Calculated properties

Q: What does r2SCAN give for Sc2AgZn (Fm-3m)?
A: The optical absorption per unit volume of a small spherical particle in water between 400 and 700 nm is 22 μm²/μm³ and the optical absorption per unit volume of a small spherical particle in water between 700 and 1350 nm is 11 μm²/μm³.

Task: estimate the r2SCAN result for AlPt4Sr2Si3 (P-4m2).
Answer: ρ × λ (worst axis) 32.1 ×10⁻¹⁶ Ω m²

Q: What does r2SCAN give for Al7Ag2La2Ca (R-3m)?
A: The imaginary part of the interband dielectric function at 3 eV is 15 and the imaginary part of the interband dielectric function at 5 eV is 6.3.

Q: What does r2SCAN give for PtRuFeTa (Pmmm)?
A: The optical absorption per unit volume of a small spherical particle in water between 400 and 700 nm is 7.6 μm²/μm³ and the optical absorption per unit volume of a small spherical particle in water between 700 and 1350 nm is 3.4 μm²/μm³.

Task: estimate the r2SCAN result for Ba2Sr3CaMg2Si4O16 (P3m1).
Answer: closest Si–O contact distance 1.60 Å, closest Mg–O contact distance 2.06 Å, closest Ca–O contact distance 2.26 Å, closest Sr–O contact distance 2.34 Å and closest Ba–O contact distance 2.77 Å

Q: What does HSE06 give for Tm3B5O12 (Pmna) (remark: 4f levels left out)?
A: The calculated VBM–CBM gap is 7.17 eV.

Q: What does r2SCAN give for Ba3Ag2In3 (Cmcm)?
A: The heat of formation is -0.43 eV/atom.

Q: What does r2SCAN give for YMg2Pd2 (I4/mmm)?
A: The imaginary part of the interband dielectric function at 0.5 eV is 77, the imaginary part of the interband dielectric function at 0.75 eV is 70, the imaginary part of the interband dielectric function at 1 eV is 31, the imaginary part of the interband dielectric function at 1.25 eV is 19, the imaginary part of the interband dielectric function at 1.5 eV is 18 and the imaginary part of the interband dielectric function at 2 eV is 7.6.

Task: estimate the r2SCAN result for ZnTiZr2N (P4/mmm).
Answer: ⟨V_Bader⟩(Zr) 16.1 Å3, ⟨V_Bader⟩(Ti) 13.1 Å3, ⟨V_Bader⟩(Zn) 23.7 Å3 and ⟨V_Bader⟩(N) 12.2 Å3

Task: estimate the r2SCAN + spin-orbit coupling result for Hf2NaN3 (Cmcm).
Answer: band gap E_g including spin-orbit coupling (r2SCAN) 1.03 eV

Task: estimate the HSE06 result for Mo2NiK2O8 (Cmce).
Answer: calculated VBM–CBM gap 4.77 eV

Q: What does r2SCAN+rVV10 shifted to the HSE06 gap give for HfGaInCl6 (P312)?
A: The threshold energy for direct absorption of 1 per micrometer is 3.75 eV, the calculated absorption onset energy minus bandgap is 0.16 eV, the threshold energy for direct absorption of 10 per micrometer is 3.84 eV, the direct-transition absorption coefficient α(589 nm) is 0.00 per μm and the theoretical maximum power conversion efficiency of a 0.5 μm thick solar cell from direct absorption is 0.4 %.

Task: estimate the r2SCAN+rVV10 result for ZnTlRb2Cl5 (I4/mcm).
Answer: Rb-site V_zz -4.03 ×10²¹ V/m², rubidium electric field gradient (EFG) asymmetry parameter 0.02, Rb quadrupolar coupling constant C_Q (absolute value) 13.0 MHz, frequency of the uppermost Rb NQR line 6.51 MHz, Tl-site V_zz -5.60 ×10²¹ V/m² and thallium electric field gradient (EFG) asymmetry parameter 0.00

Task: estimate the r2SCAN result for Sr3BO5 (I4/mcm).
Answer: normalized volume derivative of the magnetic moment, (V/M)(dM/dV) 0.17 and bulk modulus under hydrostatic loading 99.2 GPa

Q: What does r2SCAN+rVV10 give for TlSe-type InTlTe2?
A: The conduction-band effective mass is 0.20 m_0.

Task: estimate the r2SCAN result for Zn6AuPt2 (C2/m).
Answer: elastic tensor component C46 7.2 GPa

Q: What does r2SCAN+rVV10 give for K3Cu3Nb2S8 (C2/c)?
A: The elastic tensor component C46 is 3.1 GPa.

Task: estimate the r2SCAN result for Ga4RuNi3Y2 (P-4m2).
Answer: imaginary part of the interband dielectric function at 3 eV 9.2 and imaginary part of the interband dielectric function at 5 eV 6.0

Task: estimate the r2SCAN + spin-orbit coupling result for AuPd6Co (P4/mmm).
Answer: magnetic anisotropy energy density 1.13 MJ/m³, E_MAE 0.84 meV per magnetic atom, anisotropy field 7.4 T, hardness parameter κ 3.11, upper limit of the energy product 29 kJ/m³ and spin contribution to the magnetization 0.38 T

Task: estimate the r2SCAN result for Ga2Ba3Ge2 (C2/m).
Answer: volume 31.5 Å^3/atom

Q: What does r2SCAN+rVV10 give for Ba4In2O7 (Cmcm)?
A: The number of 2p electrons per oxygen atom in filled states is 5.2 and the O 2p-band center vs. VBM (occupied states) is -1.61 eV.

Q: What does r2SCAN+rVV10 give for Fe2CsS3 (Cmcm)?
A: The energy offset ΔE to the next same-spin valence band is 0.00 eV.

Q: What does r2SCAN give for ZnK6F12 (R-3)?
A: The volume is 18.3 Å^3/atom.

Task: estimate the r2SCAN result for Zn2PtNi (Fm-3m).
Answer: number of 3d electrons per nickel atom in filled states 9.1, band center ε_3d − E_F of occupied Ni states -1.74 eV, number of 5d electrons per platinum atom in filled states 9.4, band center ε_5d − E_F of occupied Pt states -3.86 eV, number of 3d electrons per zinc atom in filled states 10 and band center ε_3d − E_F of occupied Zn states -7.55 eV